First-principles data

According to LAK on r2SCAN geometries, an In atom (bonded to 5 O; 3.86 Å from the defect) at an O vacancy (charge 0; the missing O was bonded to 1 In, 1 Ga and 1 Zn; nearest metals Zn at 1.6 Å, Ga at 1.9 Å, In at 1.9 Å, Ga at 2.6 Å and Ga at 3.0 Å) in amorphous InGaZnO4 (remark: such values missed their lab check, which had only other elements; a learned potential made the glass) has a quadrupole coupling C_Q of ¹¹⁵In of 348 MHz.